{"compound": "Hf4N5", "space_group": "I4/m", "system": "P substituting for N (4-fold site), 1 in 20", "method": "vdW-DF", "density of states within about 0.4 eV of the Fermi level [states/eV per atom]": 0.195}